Simulation summary

We ran Boltzmann equation in PET-MAD, on a structure that the potential relaxed and DFT didn't on ordered Mg0.75Cd0.25Po (space group Pmn2_1) (temperature: 300) and found that its share of the lattice thermal conductivity that is tunnelling between modes at 300 K by the Boltzmann equation in a learned potential is 2.28 %, its share of the heat-carrying phonons' scattering that is by four-phonon collisions at 300 K by the Boltzmann equation in a learned potential is 16.3 %, its free path beyond which half of the heat is carried at 300 K by the Boltzmann equation in a learned potential is 135.8 nm, its lattice thermal conductivity along a at 300 K by the Boltzmann equation in a learned potential is 3.73 W/(m K), its lattice thermal conductivity along b at 300 K by the Boltzmann equation in a learned potential is 3.66 W/(m K) and its lattice thermal conductivity along c at 300 K by the Boltzmann equation in a learned potential is 4.32 W/(m K).
When BaSc2Te4 (space group P2/m) (temperature: 300) is calculated with Boltzmann equation in PET-MAD, on a structure that the potential relaxed and DFT didn't, the share of the lattice thermal conductivity that is tunnelling between modes at 300 K by the Boltzmann equation in a learned potential is 4.00 %, the share of the heat-carrying phonons' scattering that is by four-phonon collisions at 300 K by the Boltzmann equation in a learned potential is 6.0 %, the free path beyond which half of the heat is carried at 300 K by the Boltzmann equation in a learned potential is 18.0 nm, the lattice thermal conductivity along a at 300 K by the Boltzmann equation in a learned potential is 2.29 W/(m K), the lattice thermal conductivity along b at 300 K by the Boltzmann equation in a learned potential is 2.76 W/(m K) and the lattice thermal conductivity along c at 300 K by the Boltzmann equation in a learned potential is 1.59 W/(m K).
When Rb2SrBeI4Br2 (space group Cmc2_1) (temperature: 300) is calculated with Boltzmann equation in PET-MAD, on a structure that the potential relaxed and DFT didn't, the share of the lattice thermal conductivity that is tunnelling between modes at 300 K by the Boltzmann equation in a learned potential is 44.67 %, the share of the heat-carrying phonons' scattering that is by four-phonon collisions at 300 K by the Boltzmann equation in a learned potential is 15.2 %, the free path beyond which half of the heat is carried at 300 K by the Boltzmann equation in a learned potential is 7.2 nm, the lattice thermal conductivity along a at 300 K by the Boltzmann equation in a learned potential is 0.22 W/(m K), the lattice thermal conductivity along b at 300 K by the Boltzmann equation in a learned potential is 0.25 W/(m K) and the lattice thermal conductivity along c at 300 K by the Boltzmann equation in a learned potential is 0.31 W/(m K).
We ran Boltzmann equation in PET-MAD, on a structure that the potential relaxed and DFT didn't on CuCdAl3P2Se3 (space group Imm2) (temperature: 300) and found that its share of the lattice thermal conductivity that is tunnelling between modes at 300 K by the Boltzmann equation in a learned potential is 4.31 %, its share of the heat-carrying phonons' scattering that is by four-phonon collisions at 300 K by the Boltzmann equation in a learned potential is 17.5 %, its free path beyond which half of the heat is carried at 300 K by the Boltzmann equation in a learned potential is 13.1 nm, its lattice thermal conductivity along a at 300 K by the Boltzmann equation in a learned potential is 4.33 W/(m K), its lattice thermal conductivity along b at 300 K by the Boltzmann equation in a learned potential is 4.39 W/(m K) and its lattice thermal conductivity along c at 300 K by the Boltzmann equation in a learned potential is 1.35 W/(m K).
When sulvanite-type copper tantalum telluride (temperature: 300) is calculated with Boltzmann equation in PET-MAD, on a structure that the potential relaxed and DFT didn't, the share of the lattice thermal conductivity that is tunnelling between modes at 300 K by the Boltzmann equation in a learned potential is 1.03 %, the share of the heat-carrying phonons' scattering that is by four-phonon collisions at 300 K by the Boltzmann equation in a learned potential is 16.6 %, the free path beyond which half of the heat is carried at 300 K by the Boltzmann equation in a learned potential is 122.7 nm, the lattice thermal conductivity along a at 300 K by the Boltzmann equation in a learned potential is 5.78 W/(m K), the lattice thermal conductivity along b at 300 K by the Boltzmann equation in a learned potential is 5.78 W/(m K) and the lattice thermal conductivity along c at 300 K by the Boltzmann equation in a learned potential is 5.78 W/(m K).
We ran Boltzmann equation in PET-OMat, on a structure that the potential relaxed and DFT didn't on Ba2FeSbO6 (space group Fm-3m) (temperature: 300, grain: 50) and found that its share of the lattice thermal conductivity that is tunnelling between modes at 300 K by the Boltzmann equation in a learned potential is 6.87 %, its share of the heat-carrying phonons' scattering that is by four-phonon collisions at 300 K by the Boltzmann equation in a learned potential is 6.6 %, its free path beyond which half of the heat is carried at 300 K by the Boltzmann equation in a learned potential is 17.5 nm, its lattice thermal conductivity along a at 300 K by the Boltzmann equation in a learned potential is 5.50 W/(m K), its lattice thermal conductivity along b at 300 K by the Boltzmann equation in a learned potential is 5.50 W/(m K) and its lattice thermal conductivity along c at 300 K by the Boltzmann equation in a learned potential is 5.50 W/(m K).
We ran Boltzmann equation in PET-MAD, on a structure that the potential relaxed and DFT didn't on MoSI (space group F-43m) (temperature: 300) and found that its share of the lattice thermal conductivity that is tunnelling between modes at 300 K by the Boltzmann equation in a learned potential is 2.67 %, its share of the heat-carrying phonons' scattering that is by four-phonon collisions at 300 K by the Boltzmann equation in a learned potential is 4.6 %, its free path beyond which half of the heat is carried at 300 K by the Boltzmann equation in a learned potential is 44.0 nm, its lattice thermal conductivity along a at 300 K by the Boltzmann equation in a learned potential is 3.49 W/(m K), its lattice thermal conductivity along b at 300 K by the Boltzmann equation in a learned potential is 3.49 W/(m K) and its lattice thermal conductivity along c at 300 K by the Boltzmann equation in a learned potential is 3.49 W/(m K).
When MgTe (space group P63/mmc) (temperature: 300) is calculated with Boltzmann equation in PET-MAD, on a structure that the potential relaxed and DFT didn't, the share of the lattice thermal conductivity that is tunnelling between modes at 300 K by the Boltzmann equation in a learned potential is 3.42 %, the share of the heat-carrying phonons' scattering that is by four-phonon collisions at 300 K by the Boltzmann equation in a learned potential is 7.8 %, the free path beyond which half of the heat is carried at 300 K by the Boltzmann equation in a learned potential is 15.1 nm, the lattice thermal conductivity along a at 300 K by the Boltzmann equation in a learned potential is 3.07 W/(m K), the lattice thermal conductivity along b at 300 K by the Boltzmann equation in a learned potential is 3.07 W/(m K) and the lattice thermal conductivity along c at 300 K by the Boltzmann equation in a learned potential is 4.24 W/(m K).
We ran Boltzmann equation in PET-MAD, on a structure that the potential relaxed and DFT didn't on zinc germanium nitride (space group Pmc2_1) (temperature: 300) and found that its share of the lattice thermal conductivity that is tunnelling between modes at 300 K by the Boltzmann equation in a learned potential is 0.16 %, its share of the heat-carrying phonons' scattering that is by four-phonon collisions at 300 K by the Boltzmann equation in a learned potential is 3.4 %, its free path beyond which half of the heat is carried at 300 K by the Boltzmann equation in a learned potential is 466.1 nm, its lattice thermal conductivity along a at 300 K by the Boltzmann equation in a learned potential is 83.15 W/(m K), its lattice thermal conductivity along b at 300 K by the Boltzmann equation in a learned potential is 67.31 W/(m K) and its lattice thermal conductivity along c at 300 K by the Boltzmann equation in a learned potential is 76.61 W/(m K).
When La3Au3BiSb3 (space group R3c) (temperature: 300) is calculated with Boltzmann equation in PET-MAD, on a structure that the potential relaxed and DFT didn't, the share of the lattice thermal conductivity that is tunnelling between modes at 300 K by the Boltzmann equation in a learned potential is 12.30 %, the share of the heat-carrying phonons' scattering that is by four-phonon collisions at 300 K by the Boltzmann equation in a learned potential is 8.1 %, the free path beyond which half of the heat is carried at 300 K by the Boltzmann equation in a learned potential is 40.7 nm, the lattice thermal conductivity along a at 300 K by the Boltzmann equation in a learned potential is 0.95 W/(m K), the lattice thermal conductivity along b at 300 K by the Boltzmann equation in a learned potential is 0.95 W/(m K) and the lattice thermal conductivity along c at 300 K by the Boltzmann equation in a learned potential is 1.07 W/(m K).
When CsNaGa2Sb8 (space group Pmn2_1) (temperature: 300) is calculated with Boltzmann equation in PET-MAD, on a structure that the potential relaxed and DFT didn't, the share of the lattice thermal conductivity that is tunnelling between modes at 300 K by the Boltzmann equation in a learned potential is 39.83 %, the share of the heat-carrying phonons' scattering that is by four-phonon collisions at 300 K by the Boltzmann equation in a learned potential is 24.8 %, the free path beyond which half of the heat is carried at 300 K by the Boltzmann equation in a learned potential is 2.8 nm, the lattice thermal conductivity along a at 300 K by the Boltzmann equation in a learned potential is 0.52 W/(m K), the lattice thermal conductivity along b at 300 K by the Boltzmann equation in a learned potential is 0.21 W/(m K) and the lattice thermal conductivity along c at 300 K by the Boltzmann equation in a learned potential is 0.20 W/(m K).
When AgCu2In3Se2S4 (space group P-4m2) (temperature: 300) is calculated with Boltzmann equation in PET-MAD, on a structure that the potential relaxed and DFT didn't, the share of the lattice thermal conductivity that is tunnelling between modes at 300 K by the Boltzmann equation in a learned potential is 6.00 %, the share of the heat-carrying phonons' scattering that is by four-phonon collisions at 300 K by the Boltzmann equation in a learned potential is 20.0 %, the free path beyond which half of the heat is carried at 300 K by the Boltzmann equation in a learned potential is 20.4 nm, the lattice thermal conductivity along a at 300 K by the Boltzmann equation in a learned potential is 2.35 W/(m K), the lattice thermal conductivity along b at 300 K by the Boltzmann equation in a learned potential is 2.35 W/(m K) and the lattice thermal conductivity along c at 300 K by the Boltzmann equation in a learned potential is 1.19 W/(m K).
We ran Boltzmann equation in PET-MAD, on a structure that the potential relaxed and DFT didn't on AuGaSe2 (space group Ibam) (temperature: 300) and found that its share of the lattice thermal conductivity that is tunnelling between modes at 300 K by the Boltzmann equation in a learned potential is 1.88 %, its share of the heat-carrying phonons' scattering that is by four-phonon collisions at 300 K by the Boltzmann equation in a learned potential is 16.1 %, its free path beyond which half of the heat is carried at 300 K by the Boltzmann equation in a learned potential is 20.3 nm, its lattice thermal conductivity along a at 300 K by the Boltzmann equation in a learned potential is 4.75 W/(m K), its lattice thermal conductivity along b at 300 K by the Boltzmann equation in a learned potential is 0.51 W/(m K) and its lattice thermal conductivity along c at 300 K by the Boltzmann equation in a learned potential is 4.81 W/(m K).
When Cu3WO6 (space group Pa-3) (temperature: 300) is calculated with Boltzmann equation in PET-OMat, on a structure that the potential relaxed and DFT didn't, the share of the lattice thermal conductivity that is tunnelling between modes at 300 K by the Boltzmann equation in a learned potential is 36.92 %, the share of the heat-carrying phonons' scattering that is by four-phonon collisions at 300 K by the Boltzmann equation in a learned potential is 18.1 %, the free path beyond which half of the heat is carried at 300 K by the Boltzmann equation in a learned potential is 24.2 nm, the lattice thermal conductivity along a at 300 K by the Boltzmann equation in a learned potential is 1.22 W/(m K), the lattice thermal conductivity along b at 300 K by the Boltzmann equation in a learned potential is 1.22 W/(m K) and the lattice thermal conductivity along c at 300 K by the Boltzmann equation in a learned potential is 1.22 W/(m K).
When ZnBeO2 (space group P-4m2) (temperature: 300, grain: 20) is calculated with Boltzmann equation in PET-MAD, on a structure that the potential relaxed and DFT didn't, the share of the lattice thermal conductivity that is tunnelling between modes at 300 K by the Boltzmann equation in a learned potential is 0.41 %, the share of the heat-carrying phonons' scattering that is by four-phonon collisions at 300 K by the Boltzmann equation in a learned potential is 4.8 %, the free path beyond which half of the heat is carried at 300 K by the Boltzmann equation in a learned potential is 60.2 nm, the lattice thermal conductivity along a at 300 K by the Boltzmann equation in a learned potential is 43.25 W/(m K), the lattice thermal conductivity along b at 300 K by the Boltzmann equation in a learned potential is 43.25 W/(m K) and the lattice thermal conductivity along c at 300 K by the Boltzmann equation in a learned potential is 33.55 W/(m K).
When CsAgSiP2 (space group Cmme) (temperature: 300) is calculated with Boltzmann equation in PET-MAD, on a structure that the potential relaxed and DFT didn't, the share of the lattice thermal conductivity that is tunnelling between modes at 300 K by the Boltzmann equation in a learned potential is 4.00 %, the share of the heat-carrying phonons' scattering that is by four-phonon collisions at 300 K by the Boltzmann equation in a learned potential is 19.0 %, the free path beyond which half of the heat is carried at 300 K by the Boltzmann equation in a learned potential is 9.1 nm, the lattice thermal conductivity along a at 300 K by the Boltzmann equation in a learned potential is 4.12 W/(m K), the lattice thermal conductivity along b at 300 K by the Boltzmann equation in a learned potential is 0.70 W/(m K) and the lattice thermal conductivity along c at 300 K by the Boltzmann equation in a learned potential is 1.60 W/(m K).